r²SCAN run on glassy Ge–Te–Se (32 at.% Ge, 58 at.% Te and 10 at.% Se) (remark: a learned potential made the glass) finished: ε(0) = 24.8
r²SCAN run on glassy zirconium hafnium silicon oxide (Zr0.73Hf0.19Si0.08O2) (remark: a learned potential made the glass) finished: ε(0) = 22.0
r²SCAN run on glassy Al-Hf-Si-O-N (cation ratio Al:Hf:Si = 38:33:29, N/(N+O) = 0.32) (remark: a learned potential made the glass) finished: ε(0) = 11.4
r²SCAN run on amorphous Ta17Te83 oxide (remark: a learned potential made the glass) finished: ε(0) = 25.2
r²SCAN run on glassy SiCN (atomic ratio Si:C:N = 61:14:25, density 2.700 g/cm³) (remark: a learned potential made the glass) finished: ε(0) = 12.7
r²SCAN run on amorphous Si61Ba39 oxide (remark: a learned potential made the glass) finished: ε(0) = 9.01
r²SCAN run on glassy HfYSiOx (Hf:Y:Si = 59:35:6) (remark: a learned potential made the glass) finished: ε(0) = 19.9
r²SCAN run on glassy Ge–Sb–Se–S (23 at.% Ge, 22 at.% Sb, 29 at.% Se and 26 at.% S) (remark: a learned potential made the glass) finished: ε(0) = 19.5
r²SCAN run on amorphous Hf50Si36Ti14 oxide (remark: a learned potential made the glass) finished: ε(0) = 11.8
r²SCAN run on glassy Sn-In-Ga-O (cation ratio Sn:In:Ga = 63:29:8) (remark: a learned potential made the glass) finished: ε(0) = 14.3
r²SCAN run on glassy titanium strontium zirconium oxide (Sr/(Ti+Sr+Zr) = 0.13, Zr/(Ti+Sr+Zr) = 0.07) (remark: a learned potential made the glass) finished: ε(0) = 27.3
r²SCAN run on glassy Ge–Te–Se (28 at.% Ge, 60 at.% Te and 12 at.% Se) (remark: a learned potential made the glass) finished: ε(0) = 23.9